Calculated properties

1. YSi2 [P6/mmm], +3.6% shear strain between [0001] and [1-100]: SevenNet-0 (machine-learned potential) lowest zone-center optical phonon frequency (negative if imaginary) -30.83 cm-1
2. MgInAlO4 [R3m], uniaxial [0001] strain of +1%: mBJ calculated band gap 4.59 eV
3. SrMg2Bi2 [P-3m1]: HSEsol calculated smallest direct gap 1.043 eV
4. YNi2Ga4 [I4/mmm]: DFT-PBEsol mean density of states in a window of roughly ±0.2 eV centred on EF 0.529 states/eV per atom, Hill shear modulus 36.74 GPa, Young's modulus E in the Hill approximation 99.63 GPa, single-crystal elastic constant C11 178.2 GPa, single-crystal elastic constant C12 106.4 GPa, single-crystal elastic constant C13 67.87 GPa
5. SrMgO2 [P3_121]: DFT-HSE06 (remark: doubtful) harmonic mean of the directional hole effective masses 3.154 m0
6. W3Fe [Cmmm]: DFT (LDA) magnetic moment 0.47 Bohr magnetons per atom
7. CaZnPH [R-3m]: PET-MAD-S 1.6 (machine-learned potential) single-crystal elastic constant C44 45.84 GPa, Hill-averaged Poisson ratio 0.180, longitudinal wave velocity of the polycrystalline aggregate 6.044 km s⁻¹, vt (polycrystal) 3.774 km s⁻¹, Debye temperature from elastic constants 485.6 K
8. Sc4ZrRh [P4/mmm]: PET-OMat-S (machine-learned potential) B0 71 GPa